DFT results

Task: estimate the transition-state theory on rev-vdW-DF2//r2SCAN+rVV10 result for the reaction Mo(CO)5* + H2 → Mo(CO)5(H2) (which leaves the surface) on amorphous WO3 with 4.1 OH per nm² (a model of tungsten's native oxide), carrying the product of Mo(CO)6 → Mo(CO)5* + CO (1.46 nm² supercell, gas pressure 10 Pa) (remark: not checked against measurements; one patch of a glass that a learned potential made; the precursor's own reaction is doubtful).
Answer: log10 of the site-normalised net rate (s⁻¹) at 150 °C, parallel reactions not considered -2.8, log10 of the site-normalised net rate (s⁻¹) at 250 °C, parallel reactions not considered -1.5, log10 of the site-normalised net rate (s⁻¹) at 350 °C, parallel reactions not considered -0.6 and log10 of the site-normalised net rate (s⁻¹) at 450 °C, parallel reactions not considered 0.0